r2SCAN meta-GGA run on Ruddlesden-Popper Sr3Cr2O7 (remark: with most of the surface rearranged) finished: elongation of the equilibrium morphology = 1, Wulff shape flatness = 1.09, surface area fraction of the dominant form on the equilibrium crystal shape = 39 %, area-averaged γ of the equilibrium crystal shape (ECS) = 0.787 J/m^2, formation energy of a 5-nanometer particle = -2.674 eV per atom, sphericity Ψ of the equilibrium particle shape = 0.89